Calculated properties

* C₃₆H₂₆Cl₂N₂O₈ (P1̄): r²SCAN+rVV10 distance between the nearest hydrogen and nitrogen atoms 1.06 Å, distance between the nearest carbon and hydrogen atoms 1.08 Å, distance between the nearest hydrogen and oxygen atoms 1.08 Å, distance between the nearest carbon and oxygen atoms 1.23 Å, smallest carbon–carbon separation d_min 1.35 Å, distance between the nearest carbon and chlorine atoms 1.74 Å
* sodium cerium rhodium hydride (NaCeRhH₆) (F4̄3m): r²SCAN distance between the nearest rhodium and hydrogen atoms 1.70 Å, distance between the nearest cerium and hydrogen atoms 2.57 Å, distance between the nearest sodium and hydrogen atoms 2.57 Å
* Sc8C3OSe3 (R-3m): r²SCAN distance between the nearest scandium and carbon atoms 2.31 Å, distance between the nearest scandium and oxygen atoms 2.38 Å, distance between the nearest scandium and selenium atoms 2.70 Å
* C₄H₁₆I₄N₂O₂Sn (P2₁/c): r²SCAN+rVV10 distance between the nearest hydrogen and oxygen atoms 0.97 Å, distance between the nearest nitrogen and hydrogen atoms 1.03 Å, distance between the nearest hydrogen and carbon atoms 1.09 Å, distance between the nearest hydrogen and iodine atoms 2.69 Å, distance between the nearest tin and iodine atoms 3.14 Å
* PdPtZn2 (P4/mmm): r²SCAN distance between the nearest palladium and zinc atoms 2.64 Å, distance between the nearest platinum and zinc atoms 2.65 Å
* indium plutonium sulfide (In₃PuS₆) (P2₁/m): r²SCAN distance between the nearest indium and sulfur atoms 2.54 Å, distance between the nearest plutonium and sulfur atoms 2.79 Å
* B2 MgAu (Pm3̄m): r²SCAN distance between the nearest magnesium and gold atoms 2.83 Å
* RbAg₂PSe₂S₂ (C2): r²SCAN+rVV10 distance between the nearest phosphorus and sulfur atoms 2.06 Å, distance between the nearest phosphorus and selenium atoms 2.22 Å, distance between the nearest silver and sulfur atoms 2.49 Å, distance between the nearest rubidium and sulfur atoms 3.31 Å
* Mg₃Rh₃In₂ intermetallic (Pmmm): r²SCAN distance between the nearest magnesium and rhodium atoms 2.67 Å, distance between the nearest rhodium and indium atoms 2.72 Å, distance between the nearest magnesium and indium atoms 2.88 Å
* lanthanum magnesium palladium germanide (LaMgPdGe₂) (I4̄m2): r²SCAN smallest germanium–germanium separation d_min 2.49 Å, distance between the nearest magnesium and germanium atoms 2.63 Å, distance between the nearest palladium and germanium atoms 2.63 Å, distance between the nearest lanthanum and germanium atoms 3.26 Å
* VMnRuZn intermetallic (F4̄3m): r²SCAN distance between the nearest manganese and zinc atoms 2.59 Å, distance between the nearest vanadium and manganese atoms 2.59 Å, distance between the nearest vanadium and ruthenium atoms 2.59 Å
* NbV3Ru6 (P21/m): r²SCAN distance between the nearest vanadium and ruthenium atoms 2.42 Å, distance between the nearest niobium and ruthenium atoms 2.65 Å, smallest ruthenium–ruthenium separation d_min 2.65 Å
* PbCo₂SbO₆ (R3): r²SCAN+U distance between the nearest cobalt and oxygen atoms 1.94 Å, distance between the nearest antimony and oxygen atoms 2.00 Å, distance between the nearest lead and oxygen atoms 2.56 Å
* Zr3WFe8 (R3m): r²SCAN smallest iron–iron separation d_min 2.45 Å, distance between the nearest zirconium and iron atoms 2.83 Å, distance between the nearest tungsten and iron atoms 2.86 Å
* C17H15BrF3NO3 (P21): r²SCAN+rVV10 distance between the nearest hydrogen and oxygen atoms 0.97 Å, distance between the nearest carbon and hydrogen atoms 1.08 Å, distance between the nearest oxygen and nitrogen atoms 1.22 Å, distance between the nearest carbon and fluorine atoms 1.34 Å, smallest carbon–carbon separation d_min 1.39 Å, distance between the nearest carbon and bromine atoms 1.90 Å
* La₁₂Co₅Rh intermetallic (C2/m): r²SCAN+rVV10 distance between the nearest lanthanum and cobalt atoms 2.74 Å, distance between the nearest lanthanum and rhodium atoms 2.84 Å